At the MACE-MPA-0 (machine-learned potential) level, TiCdN2 [R-3m] shows a second-order elastic constant C44 of 7.83 GPa and a Poisson's ratio (Voigt–Reuss–Hill average) of 0.407.
According to PET-MAD-S 1.6 (machine-learned potential), Ta2SiC [Imm2] (on the lattice of W2SiC) (remark: without LO-TO splitting) has an ω_max(Γ) of 549 1/cm.
According to DFT (PBEsol), Pb3Cd2S5 [R-3m] has a minimum optical phonon frequency ω_min at the Γ point (imaginary modes negative) of 35.91 1/cm.
According to MACE-MPA-0 (machine-learned potential), Hf2Zn2SO5 [P1] has a Voigt–Reuss–Hill shear modulus of 59.02 GPa, an E_VRH of 156.5 GPa, a maximum phonon frequency at Γ (simulation cell) of 681.7 1/cm, a Poisson's ratio (Voigt–Reuss–Hill average) of 0.326, a speed of sound (longitudinal, polycrystalline) of 5.493 km s⁻¹ and a polycrystalline transverse sound velocity of 2.790 km s⁻¹.
According to HISS, TaRh2B4 [Immm] (-0.75% uniaxial strain along [001]) has a V/N of 9.2 A^3/atom.
According to PET-MAD-S 1.6 (machine-learned potential), AuLaSi [Pmmm] has a bulk modulus of 83 GPa.
According to DFT (PBEsol), CSi2 [C2/m] has a DOS near EF (about ±0.2 eV) of 0.216 states/eV per atom.
At the HSE06+D3(BJ) level, Ga2In2SSe3 [Pm] (-3% biaxial strain in the (001) plane) shows a minimum optical phonon frequency ω_min at the Γ point (imaginary modes negative) of 49.02 1/cm.
According to HSE06 hybrid DFT, Ga3InS4Te2 [P1] has a heat of formation of -0.63 eV/atom.
According to DFT (PBEsol), In5Sb3S3 [Pmm2] has a minimum optical phonon frequency ω_min at the Γ point (imaginary modes negative) of 26.50 1/cm.
At the MACE-MPA-0 (machine-learned potential) level, TiMo3Si2C6 [P3m1] (+1.5% uniaxial strain along [0001], other dimensions held) shows an E_strain of 1.900 meV/atom and a stress along the uniaxial loading direction (positive for tension) of 3.337 GPa.
At the DFT-LDA level, PdCo4Mn [P2/m] shows a net spin moment of 1.72 μ_B/atom.
According to HSE06 hybrid DFT, Li3Cl2At [Imm2] has a bulk modulus of 20 GPa.
At the PET-OMat-S (machine-learned potential) level, L10 FePt [P4/mmm] (+1% uniaxial strain along [100]) shows a minimum optical phonon frequency ω_min at the Γ point (imaginary modes negative) of 154.4 1/cm.
At the r2SCAN meta-GGA level, Al2CuNiRu [I4mm] shows an a of 2.960 Å, a c-axis lattice parameter of 14.15 Å, a ρ_calc of 7.428 g/cm³, a mean NN distance of 2.512 Å, a min. Ni–1NN distance of 2.496 Å and a longest Ni bond length in the first coordination shell of 2.960 Å.
According to HSE06 hybrid DFT, InZnY2 [Amm2] (remark: without LO-TO splitting) has an ω_max(Γ) of 177 1/cm.
At the DFT (PBEsol) level, Na2AlGaSe4 [I-4] shows a heat of formation of -0.92 eV/atom.
At the r2SCAN meta-GGA level, RuIr3 [P4/mmm] shows a V/N of 14.0 A^3/atom.
At the HSEsol level, Cu2Ta3 [I4/mmm] (at 4 GPa) shows a calculated band gap Eg of 0.00 eV.
According to HSE06 hybrid DFT, Ru2HfB2 [I4/mmm] (at 12 GPa) has a DOS near EF (about ±0.2 eV) of 0.344 states/eV per atom.
According to r2SCAN meta-GGA, K2TlAsCl6 [R3] has a minimum optical phonon frequency ω_min at the Γ point (imaginary modes negative) of 42.93 1/cm, an orientationally averaged electronic relative permittivity εr,∞ of 3.559 and a directionally averaged long-wavelength refractive index of 1.887.
At the rVV10 level, Bi2Cu2O2SSe [P4mm] (+1.2% uniaxial strain along [001]) shows a minimum optical phonon frequency ω_min at the Γ point (imaginary modes negative) of 41.56 1/cm.
According to DFT-LDA, SnGe2Si3N8 [R-3m] (remark: without LO-TO splitting) has an ω_max(Γ) of 880 1/cm.
At the DFT-LDA level, Cu4NiCo [P4/mmm] (remark: doubtful: it includes the strain energy of another functional's geometry) shows a heat of formation of 0.10 eV/atom.